{"compound": "polar orthorhombic (Pca21) HfO2 with Gd on 12.5% of the cation sites and compensating vacancies on 3.12% of the O sites", "system": "(111) film at 0% biaxial strain, one quasi-random Hf28Gd4O62 cell, uniform polarization reversal through the tetragonal structure", "method": "r²SCAN+rVV10", "remark": "this method missed its lab check; the tetragonal structure is distorted; real films switch at far lower fields", "intrinsic coercive field from the path's steepest slope (forward) [MV/cm]": 15.4, "intrinsic coercive field from the path's steepest slope (backward) [MV/cm]": 8.0}
{"compound": "calcium- and titanium-codoped wurtzite AlN, with 8.33% and 8.33% of cation sites occupied, respectively", "system": "ε = +1% (biaxial), (0001) film, Al40Ca4Ti4N48 SQS supercell, collective wurtzite-to-wurtzite inversion via the layered-hexagonal geometry", "method": "DFT (LDA)", "remark": "the same calculation in r2SCAN+rVV10 missed its lab check; real films switch at far lower fields", "intrinsic coercive field from the path's steepest slope (forward) [MV/cm]": 25.2, "intrinsic coercive field from the path's steepest slope (backward) [MV/cm]": 23.8}
{"compound": "polar orthorhombic (Pca21) Hf0.5Zr0.5O2 with Ba on 3.12% of the cation sites and compensating vacancies on 1.56% of the O sites", "system": "(001) film at +3% biaxial strain, one quasi-random Zr16Hf15BaO63 cell, uniform polarization reversal with oxygen crossing the cation planes, through Pbcm", "method": "r²SCAN+rVV10", "remark": "this method missed its lab check; real films switch at far lower fields", "intrinsic coercive field from the path's steepest slope (forward) [MV/cm]": 15.3, "intrinsic coercive field from the path's steepest slope (backward) [MV/cm]": 15.3}
{"compound": "Pca2₁ HfO2 with 3.12% Be on cation sites, compensated by vacancies on 1.56% of O sites", "system": "uniform cation-plane-crossing switching path through Pbcm (oxygen crosses), (001) film, ε_biax = +2%, one quasirandom Hf31BeO63 cell", "method": "DFT (r2SCAN)", "remark": "the same calculation in r2SCAN+rVV10 missed its lab check; real films switch at far lower fields", "intrinsic coercive field from the path's steepest slope (forward) [MV/cm]": 26.3, "intrinsic coercive field from the path's steepest slope (backward) [MV/cm]": 16.7}
{"compound": "Pca2₁ HfO2 with 12.5% Sc on cation sites, compensated by vacancies on 3.12% of O sites", "system": "(001) film, 0% biaxial strain, Hf28Sc4O62 SQS cell, homogeneous polarization switching via the tetragonal phase", "method": "DFT (LDA)", "remark": "the same calculation in r2SCAN+rVV10 missed its lab check; the tetragonal structure is distorted; real films switch at far lower fields", "intrinsic coercive field from the path's steepest slope (forward) [MV/cm]": 13.2, "intrinsic coercive field from the path's steepest slope (backward) [MV/cm]": 10.7}
{"compound": "polar Pca2₁ ZrO2 with cation-site Al and anion-site H fractions of 6.25% and 3.12% respectively", "system": "zero pressure, single Zr30Al2O62H2 SQS realization, uniform (no nucleation or domain walls) switching through the tetragonal phase", "method": "DFT (r2SCAN)", "remark": "the same calculation in r2SCAN+rVV10 missed its lab check; real films switch at far lower fields", "intrinsic coercive field from the path's steepest slope (forward) [MV/cm]": 7.9, "intrinsic coercive field from the path's steepest slope (backward) [MV/cm]": 4.6}
{"compound": "Pca2₁ ZrO2 with 3.12% Be on cation sites, compensated by vacancies on 1.56% of O sites", "system": "(111) film, +2% biaxial strain, Zr31BeO63 SQS cell, homogeneous polarization switching via the tetragonal phase", "method": "DFT (r2SCAN)", "remark": "the same calculation in r2SCAN+rVV10 missed its lab check; real films switch at far lower fields", "intrinsic coercive field from the path's steepest slope (forward) [MV/cm]": 16.3, "intrinsic coercive field from the path's steepest slope (backward) [MV/cm]": 11.5}
{"compound": "ZrO2 (polar orthorhombic, No. 29) doped with Zn and W on 6.25% and 6.25% of the cation sites respectively", "system": "cell relaxed to zero stress, single Zr28Zn2W2O64 SQS, all units switched together through Pbcm, oxygen penetrating the cation planes", "method": "r²SCAN+rVV10", "remark": "this method missed its lab check; real films switch at far lower fields", "intrinsic coercive field from the path's steepest slope (forward) [MV/cm]": 12.8, "intrinsic coercive field from the path's steepest slope (backward) [MV/cm]": 11.8}
{"compound": "polar Pca2₁ ZrO2 with cation-site La and anion-site F fractions of 6.25% and 3.12% respectively", "system": "cell relaxed to zero stress, single Zr30La2O62F2 SQS, all units switched together through Pbcm, oxygen penetrating the cation planes", "method": "r²SCAN+rVV10", "remark": "this method missed its lab check; real films switch at far lower fields", "intrinsic coercive field from the path's steepest slope (forward) [MV/cm]": 14.1, "intrinsic coercive field from the path's steepest slope (backward) [MV/cm]": 13.4}
{"compound": "polar orthorhombic (Pca21) Hf0.5Zr0.5O2 with Al on 12.5% of the cation sites and Mo on 6.25% of the cation sites", "system": "stress-free, one quasi-random Hf13Zr13Al4Mo2O64 cell, uniform polarization reversal with the polar and spacer layers swapping roles", "method": "r²SCAN+rVV10", "remark": "this method missed its lab check; another path to the same state is lower; real films switch at far lower fields", "intrinsic coercive field from the path's steepest slope (forward) [MV/cm]": 5.4, "intrinsic coercive field from the path's steepest slope (backward) [MV/cm]": 8.1}
{"compound": "polar orthorhombic (Pca21) Hf0.5Zr0.5O2 with Si on 3.12% of the cation sites and uncompensated vacancies on 3.12% of the O sites", "system": "stress-free, one quasi-random Zr16Hf15SiO62 cell, uniform polarization reversal with oxygen crossing the cation planes, through Pbcm", "method": "DFT (PBEsol)", "remark": "the same calculation in r2SCAN+rVV10 missed its lab check; real films switch at far lower fields", "intrinsic coercive field from the path's steepest slope (forward) [MV/cm]": 16.8, "intrinsic coercive field from the path's steepest slope (backward) [MV/cm]": 12.8}
{"compound": "polar orthorhombic (Pca21) Hf0.5Zr0.5O2 with Ce on 12.5% of the cation sites", "system": "(001) film at 0% biaxial strain, one quasi-random Hf14Zr14Ce4O64 cell, uniform polarization reversal through the tetragonal structure", "method": "DFT (LDA)", "remark": "the same calculation in r2SCAN+rVV10 missed its lab check; real films switch at far lower fields", "intrinsic coercive field from the path's steepest slope (forward) [MV/cm]": 9.1, "intrinsic coercive field from the path's steepest slope (backward) [MV/cm]": 8.3}
{"compound": "calcium- and hafnium-codoped wurtzite GaN, with 16.7% and 16.7% of cation sites occupied, respectively", "system": "ε = 0% (biaxial), (0001) film, Ga32Ca8Hf8N48 SQS supercell, collective wurtzite-to-wurtzite inversion via the layered-hexagonal geometry", "method": "r²SCAN+rVV10", "remark": "this method missed its lab check; real films switch at far lower fields", "intrinsic coercive field from the path's steepest slope (forward) [MV/cm]": 27.1, "intrinsic coercive field from the path's steepest slope (backward) [MV/cm]": 28.0}
{"compound": "HfO2 (polar orthorhombic, No. 29) doped with Si and Sn on 6.25% and 6.25% of the cation sites respectively", "system": "stress-free, one SQS (Hf28Si2Sn2O64), homogeneous switching, polar layers become spacers and spacers become polar", "method": "DFT (r2SCAN)", "remark": "the same calculation in r2SCAN+rVV10 missed its lab check; the polar phase is strongly distorted; real films switch at far lower fields", "intrinsic coercive field from the path's steepest slope (forward) [MV/cm]": 5.5, "intrinsic coercive field from the path's steepest slope (backward) [MV/cm]": 5.8}
{"compound": "Hf0.5Zr0.5O2 (polar orthorhombic, No. 29) doped with Ba and Nb on 6.25% and 12.5% of the cation sites respectively", "system": "zero pressure, single Hf13Zr13Nb4Ba2O64 SQS realization, uniform (no nucleation or domain walls) switching through the tetragonal phase", "method": "DFT (LDA)", "remark": "the same calculation in r2SCAN+rVV10 missed its lab check; real films switch at far lower fields", "intrinsic coercive field from the path's steepest slope (forward) [MV/cm]": 12.9, "intrinsic coercive field from the path's steepest slope (backward) [MV/cm]": 13.3}
{"compound": "ZrO2 (Pca2₁)", "system": "(101)-oriented film under -2% epitaxial (biaxial) strain, coherent polarization switching through the tetragonal phase", "method": "r²SCAN+rVV10", "remark": "this method missed its lab check; real films switch at far lower fields", "intrinsic coercive field from the path's steepest slope (forward) [MV/cm]": 9.3, "intrinsic coercive field from the path's steepest slope (backward) [MV/cm]": 9.4}
{"compound": "ferroelectric Pca21-phase Hf0.5Zr0.5O2 with uncompensated V_O (1.56% of O sites)", "system": "(001) epitaxial film, biaxial strain of 0%, alloy modelled by one Hf16Zr16O63 SQS, spatially uniform switching where the spacer layers turn polar and the polar layers turn into spacers", "method": "r²SCAN+rVV10", "remark": "this method missed its lab check; real films switch at far lower fields", "intrinsic coercive field from the path's steepest slope (forward) [MV/cm]": 14.4, "intrinsic coercive field from the path's steepest slope (backward) [MV/cm]": 12.1}
{"compound": "polar orthorhombic (Pca21) Hf0.75Zr0.25O2 with Si on 3.12% of the cation sites", "system": "stress-free, one quasi-random Hf23Zr8SiO64 cell, uniform polarization reversal with the polar and spacer layers swapping roles", "method": "r²SCAN+rVV10", "remark": "this method missed its lab check; another path to the same state is lower; real films switch at far lower fields", "intrinsic coercive field from the path's steepest slope (forward) [MV/cm]": 13.4, "intrinsic coercive field from the path's steepest slope (backward) [MV/cm]": 13.5}
{"compound": "beryllium- and zirconium-codoped wurtzite GaN, with 8.33% and 8.33% of cation sites occupied, respectively", "system": "zero stress, single Ga40Be4Zr4N48 SQS, homogeneous polarization switching via the nonpolar h-BN-like phase", "method": "DFT (r2SCAN)", "remark": "the same calculation in r2SCAN+rVV10 missed its lab check; real films switch at far lower fields", "intrinsic coercive field from the path's steepest slope (forward) [MV/cm]": 29.5, "intrinsic coercive field from the path's steepest slope (backward) [MV/cm]": 29.9}
{"compound": "polar Pca2₁ ZrO2 with cation-site Sc and anion-site H fractions of 3.12% and 1.56% respectively", "system": "cell relaxed to zero stress, single Zr31ScO63H SQS, all units switched together through Pbcm, oxygen penetrating the cation planes", "method": "r²SCAN+rVV10", "remark": "this method missed its lab check; real films switch at far lower fields", "intrinsic coercive field from the path's steepest slope (forward) [MV/cm]": 13.4, "intrinsic coercive field from the path's steepest slope (backward) [MV/cm]": 13.4}
{"compound": "polar orthorhombic (Pca21) Hf0.5Zr0.5O2 with Sc on 12.5% of the cation sites and compensating vacancies on 3.12% of the O sites", "system": "(111) film at 0% biaxial strain, one quasi-random Hf14Zr14Sc4O62 cell, uniform polarization reversal with the polar and spacer layers swapping roles", "method": "DFT (r2SCAN)", "remark": "the same calculation in r2SCAN+rVV10 missed its lab check; real films switch at far lower fields", "intrinsic coercive field from the path's steepest slope (forward) [MV/cm]": 6.6, "intrinsic coercive field from the path's steepest slope (backward) [MV/cm]": 4.3}
{"compound": "Pca2₁ Hf0.5Zr0.5O2 with 3.12% Sr on cation sites, compensated by vacancies on 1.56% of O sites", "system": "uniform cation-plane-crossing switching path through Pbcm (oxygen crosses), (001) film, ε_biax = -3%, one quasirandom Zr16Hf15SrO63 cell", "method": "DFT (r2SCAN)", "remark": "the same calculation in r2SCAN+rVV10 missed its lab check; real films switch at far lower fields", "intrinsic coercive field from the path's steepest slope (forward) [MV/cm]": 17.6, "intrinsic coercive field from the path's steepest slope (backward) [MV/cm]": 19.6}
{"compound": "Cd-doped wurtzite ZnO with Cd on 8.33% of cation sites", "system": "ε = +1% (biaxial), (0001) film, Zn44Cd4O48 SQS supercell, collective wurtzite-to-wurtzite inversion via the layered-hexagonal geometry", "method": "DFT (PBEsol)", "remark": "the same calculation in r2SCAN+rVV10 missed its lab check; real films switch at far lower fields", "intrinsic coercive field from the path's steepest slope (forward) [MV/cm]": 22.9, "intrinsic coercive field from the path's steepest slope (backward) [MV/cm]": 22.9}
{"compound": "polar Pca2₁ Hf0.5Zr0.5O2 with cation-site Al and anion-site H fractions of 3.12% and 1.56% respectively", "system": "stress-free, one SQS (Zr16Hf15AlO63H), homogeneous switching, polar layers become spacers and spacers become polar", "method": "DFT (PBEsol)", "remark": "the same calculation in r2SCAN+rVV10 missed its lab check; another path to the same state is lower; real films switch at far lower fields", "intrinsic coercive field from the path's steepest slope (forward) [MV/cm]": 17.1, "intrinsic coercive field from the path's steepest slope (backward) [MV/cm]": 14.6}
{"compound": "polar orthorhombic (Pca21) ZrO2 with Tb on 6.25% of the cation sites and compensating vacancies on 1.56% of the O sites", "system": "stress-free, one quasi-random Zr30Tb2O63 cell, uniform polarization reversal with the polar and spacer layers swapping roles", "method": "DFT (LDA)", "remark": "the same calculation in r2SCAN+rVV10 missed its lab check; real films switch at far lower fields", "intrinsic coercive field from the path's steepest slope (forward) [MV/cm]": 8.3, "intrinsic coercive field from the path's steepest slope (backward) [MV/cm]": 7.0}
{"compound": "lithium- and titanium-codoped wurtzite GaN, with 4.17% and 8.33% of cation sites occupied, respectively", "system": "zero stress, single Ga42Ti4Li2N48 SQS, homogeneous polarization switching via the nonpolar h-BN-like phase", "method": "DFT (r2SCAN)", "remark": "the same calculation in r2SCAN+rVV10 missed its lab check; real films switch at far lower fields", "intrinsic coercive field from the path's steepest slope (forward) [MV/cm]": 34.9, "intrinsic coercive field from the path's steepest slope (backward) [MV/cm]": 34.5}
{"compound": "ZrO2 in the polar orthorhombic Pca2_1 structure with Sr replacing 3.12% of the cations and O vacancies on 1.56% (compensating) and 3.12% (uncompensated) of the O sites", "system": "cell relaxed to zero stress, single Zr31SrO61 SQS, all units switched together through Pbcm, oxygen penetrating the cation planes", "method": "DFT (LDA)", "remark": "the same calculation in r2SCAN+rVV10 missed its lab check; real films switch at far lower fields", "intrinsic coercive field from the path's steepest slope (forward) [MV/cm]": 13.0, "intrinsic coercive field from the path's steepest slope (backward) [MV/cm]": 12.5}
{"compound": "HfO2 (polar orthorhombic, No. 29) doped with Ba and Mo on 6.25% and 6.25% of the cation sites respectively", "system": "cell relaxed to zero stress, single Hf28Ba2Mo2O64 SQS, all units switched together through Pbcm, oxygen penetrating the cation planes", "method": "DFT (PBEsol)", "remark": "the same calculation in r2SCAN+rVV10 missed its lab check; real films switch at far lower fields", "intrinsic coercive field from the path's steepest slope (forward) [MV/cm]": 16.1, "intrinsic coercive field from the path's steepest slope (backward) [MV/cm]": 15.1}
{"compound": "polar orthorhombic (Pca21) HfO2 with Y on 12.5% of the cation sites and compensating vacancies on 3.12% of the O sites, with the dopants filling adjacent cation planes in turn, normal to the polar phase's c axis", "system": "stress-free, Hf28Y4O62 cell, uniform polarization reversal with oxygen crossing the cation planes, through Pbcm", "method": "DFT (PBEsol)", "remark": "the same calculation in r2SCAN+rVV10 missed its lab check; a more distorted form of the stress-free polar phase is lower; includes an atom's hop to another site; real films switch at far lower fields", "intrinsic coercive field from the path's steepest slope (forward) [MV/cm]": 20.8, "intrinsic coercive field from the path's steepest slope (backward) [MV/cm]": 21.1}
{"compound": "Hf0.5Zr0.5O2 (polar orthorhombic, No. 29) doped with Mg and W on 6.25% and 6.25% of the cation sites respectively", "system": "cell relaxed to zero stress, single Hf14Zr14Mg2W2O64 SQS, all units switched together through Pbcm, oxygen penetrating the cation planes", "method": "r²SCAN+rVV10", "remark": "this method missed its lab check; real films switch at far lower fields", "intrinsic coercive field from the path's steepest slope (forward) [MV/cm]": 15.6, "intrinsic coercive field from the path's steepest slope (backward) [MV/cm]": 14.9}
{"compound": "Lu-doped wurtzite GaN with Lu on 33.3% of cation sites", "system": "ε = +2% (biaxial), (0001) film, Ga32Lu16N48 SQS supercell, collective wurtzite-to-wurtzite inversion via the layered-hexagonal geometry", "method": "r²SCAN+rVV10", "remark": "this method missed its lab check; real films switch at far lower fields", "intrinsic coercive field from the path's steepest slope (forward) [MV/cm]": 22.1, "intrinsic coercive field from the path's steepest slope (backward) [MV/cm]": 22.1}
{"compound": "magnesium- and zirconium-codoped wurtzite GaN, with 16.7% and 16.7% of cation sites occupied, respectively", "system": "ε = -2% (biaxial), (0001) film, Ga32Mg8Zr8N48 SQS supercell, collective wurtzite-to-wurtzite inversion via the layered-hexagonal geometry", "method": "r²SCAN+rVV10", "remark": "this method missed its lab check; real films switch at far lower fields", "intrinsic coercive field from the path's steepest slope (forward) [MV/cm]": 35.2, "intrinsic coercive field from the path's steepest slope (backward) [MV/cm]": 35.0}